With DFT-r2SCAN, we obtain for the H interstitial in Ta2AlC [No. 194] (another low-lying interstitial site, H adjacent to 3 Ta, 3 Al and 1 C, closest Ta site of the pristine host 2.09 Å away) a shortest H-Ta distance of 2.07 Å, a shortest H-Al distance of 2.21 Å and a shortest H-C distance of 2.39 Å.